When the $\mathrm{Ta_{Zr}}$–$\mathrm{Va_{O}}$ center in m-zirconia (charge 0, spin 1/2, on the O site with 4 Zr at a mean 2.21 Å, about C1 symmetry, nucleus: Zr with 7 O at 2.05 to 2.27 Å, 3.42 Å from the atom with the most spin) is calculated with DD-PBE0 on HSE06 geometries (remark: hardly checked against measurements for such a metal; the isotropic part is numerically unsure by about 3 MHz; the isotropic part lacks core polarization), the a$_{iso}$(⁹¹Zr) is -7.51 MHz.
We ran LAK on r2SCAN geometries on an O atom (bonded to 1 In and 3 Zn at 1.91 to 2.25 Å) in a-InGaZnO (In:Ga:Zn = 1:1:4) (pristine, quenched model 5) (remark: such values missed their lab check; a learned potential made the glass) and found that its nuclear quadrupole coupling constant C_Q of ¹⁷O is 3.39 MHz.
When an O atom (bonded to 3 In and 1 Ga; to 4 In without the defect; 3.54 Å from the defect) at interstitial H (charge -1; as a hydroxyl; nearest metals Ga at 2.4 Å, Ga at 2.6 Å, Ga at 2.6 Å, In at 2.7 Å and In at 3.4 Å) in amorphous In-Ga oxide (In:Ga = 1:1) is calculated with HSE06 on r2SCAN geometries (remark: such values missed their lab check; a learned potential made the glass; metals trap two of the electrons, and in HSE06 such forms are almost never as stable as charge +1), the nuclear quadrupole coupling constant C_Q of ¹⁷O is 3.34 MHz.
We ran r2SCAN+rVV10 on the reaction NH3(g) → NH2* + H* (dissociative adsorption) at the two atoms of one dimer (bare As and bare As) on bare c(4×4)β-reconstructed GaAs(001) surface (middle dimer of the dimer group, 1.28 nm² slab cell) (remark: not checked against measurements; other bonds change too) and found that its reaction energy with the separated reactants as the zero of energy, to the product is 1.54 eV.
When the band of the O-H stretch of hydrogen-bonded OH2 bonded to Mg (one mode per cell) at the reacting site before the step Mg-O-H* + Hf(NMe2)4 → Mg-O-Hf(NMe2)3* + HNMe2 (earlier: MgCp2 binds at O-H and loses Cp as CpH, then H2O replaces the grafted group's Cp with OH, releasing CpH) on α-cristobalite SiO2(101) with 4.9 single silanols per nm² (1.6 nm² cell) is calculated with r2SCAN+rVV10 (remark: such values missed their lab check in r2SCAN+rVV10; other bonds also changed, which the equation doesn't show; rough for a hydrogen-bonded group), the anharmonic frequency (Morse estimate) is 2997 cm^-1.
We ran RPBE//rev-vdW-DF2 on the dissociation of adsorbed C$_{2}$H$_{5}$ into adsorbed C$_{2}$H$_{4}$ and H on Si/Ti-terminated C54 TiSi$_{2}$(131) (a < b < c setting) (remark: not checked against measurements) and found that its surface reaction energy ΔE, each adsorbate in its own cell is 0.28 eV.
When the $\mathrm{N_{O}}$–$\mathrm{Va_{Sc}}$ center in cubic scandium oxide (charge +4, C1 symmetry, local vibrational mode: the 3rd highest of 5 found about its light atoms, mostly of atoms other than the defect's N) is calculated with PBEsol at r2SCAN's lattice (remark: its lab check passed, but had no case like this), the harmonic wavenumber ν̃ is 1058 cm^-1.
We ran LDA on Mg,Ta-codoped polar orthorhombic HfO$_{2}$ (Pca2₁) with 6.25% Mg and 12.5% Ta on the cation sites (unstressed, a single quasi-random Hf$_{26}$Ta$_{4}$Mg$_{2}$O$_{64}$ supercell, uniform P reversal in which polar and spacer layers trade places) (remark: not checked against measurements) and found that its ΔE between final and initial polarization states, E$_{final}$ − E$_{initial}$, with dopants kept on their original sites is 1.4 meV per formula unit and its spontaneous polarisation along c, taken as half the switched charge is 56.1 μC/cm2.
When the reaction Mo(PhEt)2* → Mo(cyclo[C(CHCH3)CHCHCHCHCH])(PhEt)* + H* on Mo(110) precovered with 9.1 CO per nm² (1.75 nm² cell, PhEt: ethylbenzene) is calculated with harmonic transition-state theory on r2SCAN+rVV10//rev-vdW-DF2 (remark: the same calculation in rev-vdW-DF2 missed its lab check on clean surfaces' barriers; includes a transfer of charge that depends on the cell, and is probably overstated; may be too fast, as any rise to the separated fragments isn't counted), the log10 of the forward rate constant in s⁻¹ at 200 °C is 7.4, the log10 of the forward rate constant in s⁻¹ at 300 °C is 8.2 and the log10 of the forward rate constant in s⁻¹ at 400 °C is 8.7.
When EtSH adsorbed on Ge(111), with one Cl on each top Ge atom (molecular adsorption, coverage 0.80 nm⁻²) is calculated with ωB97M-V//r2SCAN+rVV10 (remark: not checked against measurements), the adsorption energy (negative if bound) is -0.27 eV.
We ran HSE on Al on Y's site next to a vacancy of O in cubic Y2O3 (space group Ia-3) (in its lowest form at each charge) (remark: not checked against measurements) and found that its relaxation volume at charge +1, Fermi level at the top of the valence band is -14.0 Å³ and its relaxation volume (charge state +1, electron reservoir at the CBM) is -9.4 Å³.
When Cl on O's site in amorphous In-Zn oxide (In:Zn = 5:1) (at an O site originally bonded to Zn at 1.93 Å, In at 2.10 Å, In at 2.14 Å) is calculated with r²SCAN (remark: a learned potential made the glass; not checked against measurements; one site in one model; a lower form exists), the Fermi level, counted upwards from the conduction band minimum, at which the ion takes two electrons and parts into a neutral O vacancy and a distant ion (charge +1) is 1.09 eV.
When Br at a vacancy trap site in Al (aluminum) (space group Fm$\bar{3}$m) (Br at a site neighboring 12 Al) is calculated with r²SCAN, the lowest of the three local vibrational mode energies of Br (host atoms fixed) is 10 meV, the energy quantum of the second-highest of the three localised bromine vibrations with the host held fixed is 10 meV and the highest vibrational mode energy ħω of Br (host atoms fixed) is 10 meV.
When brittle cleavage parallel to the (0001) crystallographic plane of Mg (magnesium) (space group P6$_{3}$/mmc) (bulk interplanar distance at the cut d = 2.57 Å) is calculated with r²SCAN, the normal traction T$_{n}$ at rigid opening δ = 1.05 Å is 6.33 GPa, the normal traction T$_{n}$ at rigid opening δ = 1.4 Å is 4.37 GPa, the normal traction T$_{n}$ at rigid opening δ = 1.9 Å is 2.48 GPa, the normal traction T$_{n}$ at rigid opening δ = 2.6 Å is 1.17 GPa and the normal traction T$_{n}$ at rigid opening δ = 3.6 Å is 0.36 GPa.
We ran RPBE//rev-vdW-DF2 on CCCCC adsorbate on Al/Cu-terminated θ-phase CuAl$_{2}$(101) (remark: the same calculation in rev-vdW-DF2 missed its lab check; the surface itself rearranges) and found that its reaction energy of formation from gaseous CH$_{4}$ and gaseous H$_{2}$ is 10.94 eV.
When the reaction ZnCl* + F* → Zn vacancy + ZnFCl(g) at a top Zn atom (originally bonded to 5 F) on ZnF$_{2}$(101) (1.32 nm^2 surface supercell) is calculated with rev-vdW-DF2//r2SCAN+rVV10 (remark: not checked against measurements), the energy change on desorption of the etch product is 2.77 eV.
We ran PBEsol (partly with r2SCAN force constants) + T-matrix and Boltzmann transport on a $\mathrm{W_{Ge}}$ center in argutite (germanium dioxide) (net charge +1, 1 unpaired e⁻, 1E20 defects/cc, free-carrier scattering omitted) (remark: the same calculation in r2SCAN missed its lab check on dopants that give free carriers; the defect's scattering is probably a little low; leaves out scattering by the defect's spin or reorientation) and found that its κ$_{L}$ (⊥ c, 300 K) is 28.4 W/m-K and its phonon thermal conductivity parallel to the c-axis at T = 300 K is 46.5 W/m-K.
We ran rev-vdW-DF2 on the band of the symmetric stretch of H bonded to B and Si (mixed with the antisymmetric stretch of H bonded to B and Si; one mode per cell) at the reacting site after the step B2H6(g) → BH3* + BH3(g) (at the two atoms of one dimer (bare Si and bare Si)) on (2×1)-reconstructed Si$_{0.25}$Ge$_{0.75}$(001) surface terminated with hydrogen except at the reaction site (supercell cross-section 2.5 nm²) (remark: not checked against measurements; the product may have lower forms) and found that its I$_{IR}$ per cell (E ⊥ surface) is 5.8 km/mol.
When the gas-phase conversion of Sn(CH$_{3}$O)$_{3}$Cl to Sn(CH$_{3}$O)$_{4}$ via protonolysis by CH$_{3}$OH with release of HCl is calculated with transition-state theory with Eckart tunneling on r2SCAN-D4//ωB97X-D3(BJ) (remark: the same calculation in ωB97M-V missed its lab check on rates), the decadic logarithm of the reaction rate constant in cm³ per molecule per second at 100 °C in the high-pressure limit is -19.4, the decadic logarithm of the reaction rate constant in cm³ per molecule per second at 200 °C in the high-pressure limit is -18.0, the decadic logarithm of the reaction rate constant in cm³ per molecule per second at 300 °C in the high-pressure limit is -17.2 and the decadic logarithm of the reaction rate constant in cm³ per molecule per second at 400 °C in the high-pressure limit is -16.8.
We ran r²SCAN on a Si dangling bond (backed by three Si) with added SH near the interface of SiO2 on Si0.75Ge0.25(001) strained to Si (0.8 Å deep in Si$_{0.75}$Ge$_{0.25}$, measured from interface 2) (remark: one site in one model; its depth differs with its charge; this method missed its lab check) and found that its bond length S-H (q = 0) is 1.343 angstrom, its harmonic S-H stretch wavenumber, charge state 0 is 2671 cm^-1, its anharmonic S–H stretching frequency, charge state 0 is 2574 cm^-1, its harmonic S–deuterium stretch wavenumber, q = 0 is 1918 cm^-1 and its anharmonic S-D stretching frequency, charge state 0 is 1867 cm^-1.
We ran r²SCAN on an O atom (bonded to 1 In and 2 Ga; 2.85 Å from the defect) at an O vacancy holding one H (charge +1; as H on metal; the missing O was bonded to 3 Ga; nearest metals Ga at 1.8 Å, Ga at 1.8 Å, Ga at 3.3 Å, Ga at 3.4 Å and Ga at 3.4 Å) in amorphous In-Ga-Zn oxide (In:Ga:Zn = 1:3:2) (remark: such values missed their lab check; a learned potential made the glass) and found that its nuclear quadrupole coupling constant C_Q of ¹⁷O is 4.79 MHz and its electric field gradient asymmetry parameter is 0.39.
We ran optB88-vdW//rev-vdW-DF2 on CH_ad on the Si-terminated (112) facet of tetragonal WSi$_{2}$ in the presence of 14.5 preadsorbed silicon atoms per nm² (cell cross-section 1.24 nm^2) (remark: the same calculation in rev-vdW-DF2 missed its lab check on clean surfaces; the search may have missed a lower arrangement of the layer) and found that its reaction energy of formation from gaseous CH$_{4}$ and gaseous H$_{2}$ is 0.47 eV.
We ran r2SCAN+rVV10 on the reaction O-Hf(C5H5)(NMe2)2* + H2O → O-Hf(C5H5)(NMe2)(OH)* + HNMe2 (co-reactant's ligand exchange; following O-H* + HfCp(NMe2)3 → O-Hf(C5H5)(NMe2)2* + HNMe2; the grafted Hf is bonded to one O and one OH of the surface) on amorphous HfO$_{2}$ with 6.7 OH groups per square nanometer (periodic surface cell, 1.19 nm²) (remark: one patch of a glass that a learned potential made) and found that its zero-point correction to E$_{a}$ from the adsorbed state is -0.03 eV, its zero-point vibrational contribution to the energy of the activated complex, relative to the separated reactants is 0.06 eV, its ΔE$_{ZPE}$ of adsorption, prior to reaction is 0.10 eV and its zero-point correction to ΔE$_{rxn}$, from the separated reactants to the separated products is 0.08 eV.
We ran RPBE on r2SCAN geometries on zirconium diffusion via vacancies in RuAl (ruthenium aluminide) (space group Pm$\bar{3}$m) (from substitutional Zr on the Ru sublattice plus an Ru vacancy, the most stable pair having Zr on an Al site) (remark: not checked against measurements; the host rearranges differently round the pair and the lone vacancy) and found that its vacancy–solute binding energy, positive for attraction is 0.32 eV.
When randomly distributed F_Ir substitutional defects in Ir (iridium) (space group Fm$\bar{3}$m) (defect-to-lattice-site ratio 5.8:100) is calculated with GGA-PBEsol (remark: many defects may have changed form on relaxing), the shortest F–F distance is 2.16 angstrom, the smallest separation between any fluorine atom and its nearest iridium neighbour is 2.06 angstrom and the shortest Ir–Ir distance is 2.57 angstrom.
We ran RPBE on r2SCAN geometries on a $\mathrm{Os_{i}}$ center in WN (tungsten mononitride) (space group Pm$\bar{3}$m) (remark: not checked against measurements; a lower, disordered structure isn't counted; a lower resting form isn't counted; it pushes an atom of W off its site) and found that its solution energy of Os relative to bulk Os is 2.53 eV.
We ran LDA on r2SCAN+rVV10 geometries on a vacuum-separated Hf$_{0.5}$Zr$_{0.5}$O$_{2}$ (001) slab containing 6 cation planes and constructed from the non-centrosymmetric orthorhombic structure (space group Pca2_1) (polar c axis, alternate Hf and Zr layers, 1 × 2 in-plane cell, OH⁻/H⁺ passivation (2 of each, OH⁻ on the positive face, H⁺ on the negative face), 2 Sm-for-Hf substitution and 1 O vacancy per 53 Å² cell, dopants in the outermost cation plane at the negative face) (remark: not checked against measurements; includes a lasting rearrangement of the host) and found that its solution energy of samarium for host + bixbyite Sm$_{2}$O$_{3}$ → Sm-doped host + monoclinic HfO$_{2}$ is -0.612 eV per Sm.
We ran LAK on r2SCAN geometries on GaSb (space group F-43m) doped with Se to 1.1×10²¹ cm⁻³ (6.25% substitution of Sb) (periodic dopant array, charge state q = 0, cell fixed to the undoped r2SCAN+rVV10 lattice, no SOC) (remark: not checked against measurements) and found that its band-unfolding weight on the Fermi surface is 63 %, its Se character of the band at the Fermi surface is 6.9 % and its fraction of the band on the replaced host atom prior to doping, at the Fermi surface is 3.3 %.
When an unsupported ultrathin film of rutile-phase SnO$_{2}$ (P42/mnm) consisting of 6 cation planes parallel to (100) (2×1 (30 Å²), 2×[O ⟶ 2 F] on each face) is calculated with r2SCAN+rVV10 (remark: the same calculation in HSE06 missed its lab check; the k-mesh can miss a band edge), the ionisation energy I from bulk E$_{v}$ (mean of top and bottom faces) is 9.81 eV.
We ran r2SCAN+rVV10//rev-vdW-DF2 on cyclo[C(CH$_{3}$)CH$_{2}$CH$_{2}$CHCH] on the Al-terminated D0₂₃-ZrAl$_{3}$ (110) facet (remark: the same calculation in rev-vdW-DF2 missed its lab check) and found that its reaction energy of formation from gaseous CH$_{4}$ and gaseous H$_{2}$ is 5.42 eV.
We ran rev-vdW-DF2 on substitutional Ir at the Co site 0.9 Å below the Co/Si-terminated CoSi(100) surface and found that its height of the iridium atom over the uppermost atoms of the pristine surface is -0.78 angstrom, its Δr(Ir) relative to the lattice site is 0.08 angstrom, its d$_{min}$(Ir–Si) is 2.41 angstrom, its d$_{min}$(Ir–Co) is 2.73 angstrom, its net Bader charge of Ir is -1.46 e and its largest host-lattice atomic displacement u$_{max}$ is 0.15 angstrom.
We ran PBEsol ΔSCF on r2SCAN+rVV10 geometries on a surface O atom (bonded to H and 2 Al, and to Ga of the adsorbate; 0.1 Å above the adsorbate-free surface's top heavy atom) beside the adsorbed product of the step O-H* + O-GaMe2* → (O)2GaMe* + CH4 (earlier: GaMe3 binds at O-H and loses Me as CH4) on hydroxylated α-Al$_{2}$O$_{3}$ (0001) facet with bridge-bonded OH at a surface concentration of 15.3/nm² (surface coverage 0.73 nm⁻²) (remark: its lab check passed, but had no case like this; the product may have lower forms) and found that its O 1s core ionization energy (relative to the vacuum level of the surface with no adsorbate, calibrated using one experimental peak) is 536.93 eV and its XPS chemical shift of O 1s from the substrate component is 2.59 eV.